Calculations on HfZr₃S₈ (hafnium zirconium sulfide) (space group P4̄m2) with PBEsol yield a mean electron mass of 0.17 m_e.
With PBEsol, we obtain for intermetallic NbRuIrCo (space group Pmmm) a bulk modulus of 301 GPa.
With MACE-MPA-0 (machine-learned potential), we obtain for InAlPBi (space group Pmm2) (remark: doubtful: it relaxed to a cell whose proportions differ from the given one's by over 8%) an energy of formation of -0.11 eV/atom.
With PBE+U, we obtain for GdCo₄C (gadolinium cobalt carbide) (space group P6/mmm) a largest spin moment on one atom of 7.000 μB.
When Mo (Im-3m) is measured, the bulk modulus is 272.5 GPa (300 K). With r2SCAN+rVV10, we obtain for bcc Mo a bulk modulus of 277 GPa.
With rSCAN, we obtain for Ba2ZrSnO6 (space group P4/mmm) (-0.5% biaxial strain in the (001) plane) a mean electron mass of 0.33 m_e.
Calculations on TlCuAl2O4 (space group P-6m2) with LAK yield a net moment of 0.03 μB/atom.
With HSEsol, we obtain for Ge₃Si (space group P6̄m2) (+3% [0001] uniaxial strain, lateral dimensions fixed) a computed smallest direct gap of 1.030 eV.
With PBE, we obtain for Ta₃VO₁₀ (tantalum vanadium oxide) (space group Pm) (remark: doubtful: it includes the strain energy of another functional's geometry) an energy of formation of -2.68 eV/atom.
With PET-MAD-S 1.6 (machine-learned potential), we obtain for wurtzite MgTe ((0001) in-plane biaxial strain of +2.4%) an energy relative to the unstrained cell of 7.370 meV/atom and a mean in-plane stress, positive in tension of 1.420 GPa.
With SevenNet-l3i5 (machine-learned potential), we obtain for TaWC₂ (tantalum tungsten carbide) (space group P4/mmm) ((001) in-plane biaxial strain of +2.4%) an energy relative to the unstrained cell of 21.58 meV/atom and a mean in-plane stress, positive in tension of 12.61 GPa.
Calculations on TiCrO3 (space group R32) (+3% biaxial strain in the (0001) plane) with PBE (remark: doubtful) yield a density of states within about 0.2 eV of the Fermi level of 0.292 states/eV per atom and a spin polarisation near the Fermi level of -58.36 %.
Calculations on LiSb₃Se₈ (space group P2₁/c) (P = 3 GPa) with PBEsol yield a volume of 23.3 Å³/atom.
With PBEsol, we obtain for Ti2SiGe (space group Pmma) an energy of formation of -0.43 eV/atom.
With PBEsol, we obtain for Cd₂SSe (space group R3m) a computed band gap of 0.60 eV.
Calculations on NaAu₂N (sodium gold nitride) (space group P4/mmm) with PBEsol yield a volume of 20.9 Å³/atom.
With HSE06, we obtain for Zn₂SbAsO₇ (space group C2/m) (in the Zn₂VAsO₇ lattice) a computed smallest direct gap of 3.743 eV.
With LDA, we obtain for GaAlPSb (space group Pmm2) a volume of 23.8 Å³/atom.
Calculations on wurtzite CuCl (space group P6₃mc) ((0001) in-plane biaxial strain of +1.5%) with GFN1-xTB (tight binding) yield a lowest optical phonon at the zone centre (negative if imaginary) of 50.21 cm⁻¹.
Calculations on ReMoS₂Se₂ (space group Pm) with PBE+D3(BJ) yield an energy of formation of -0.57 eV/atom.
Calculations on Pb₃Ti₂SnO₉ (lead titanium tin oxide) (space group P4mm) ((001) in-plane biaxial strain of -1.6%) with HSE06 yield a computed smallest direct gap of 3.768 eV.
Calculations on ZnSe (zinc selenide) (space group P4/nmm) with PBE+D3(BJ) yield an energy relative to the zinc blende structure of 166.5 meV/atom.
Calculations on LaSc₂S₄I (space group P4/mmm) (in the LaSc₂S₄Br lattice) with WC yield a computed smallest direct gap of 0.669 eV.
Calculations on ScNbSi (space group Fmmm) (+2.25% shear strain between [001] and [010]) with r2SCAN yield a mean distance to the nearest neighbour of 2.680 Å, a shortest distance from Nb to its first shell of neighbours of 2.694 Å and a longest distance from Nb to its first shell of neighbours of 3.559 Å.